r2SCAN+rVV10 gives InCp adsorbed on hydroxylated α-Al2O3(0001), with 15.3 bridging OH per nm² (non-dissociative adsorption, θ = 0.73 nm⁻²) a deformation energy of the surface of 0.03 eV, a ΔE<sub>def</sub> of the adsorbate of 0.05 eV, an adsorbate-slab interaction energy, excluding deformation energies of -0.65 eV and an adsorption energy contribution from nonlocal vdW correlation of -0.33 eV.
DFT (r2SCAN) gives a Zn atom (bonded to 4 O; 3.51 Å from the defect) at an O vacancy holding one H (charge -1; as H on metal; the missing O was bonded to 2 In and 1 Zn; nearest metals Zn at 1.4 Å, Ga at 1.5 Å, In at 2.4 Å, Zn at 2.9 Å and Zn at 3.5 Å) in amorphous InGaZnO<sub>4</sub> generated with a cooling rate of 3 K/ps (remark: such values missed their lab check; a learned potential made the glass; metals trap two of the electrons, and in HSE06 such forms are almost never as stable as charge +1) an electric quadrupole interaction constant C_Q(⁶⁷Zn) of 32.9 MHz and a η<sub>Q</sub> of 0.46.
r2SCAN + transition-state theory predicts that amorphous indium gallium zinc oxide (In:Ga:Zn = 1:1:2 in atomic ratio) with interstitial hydrogen (162-atom model no. 6) (remark: a learned potential made the glass; the activation energy is too high, to judge by measurements) has a log10(D [cm²/s]) (q = +1, T = 100 °C) of -17.8, a log10(D [cm²/s]) (q = +1, T = 200 °C) of -14.5, a log10(D [cm²/s]) (q = +1, T = 300 °C) of -12.3 and a log10(D [cm²/s]) (q = +1, T = 400 °C) of -10.7.
ωB97M(2)//PBE0-D3(BJ) gives the gas-phase reaction CH2CHCHO → CH2CHCO + H a ΔH<sub>rxn</sub> at 298 K of 374.4 kJ mol⁻¹.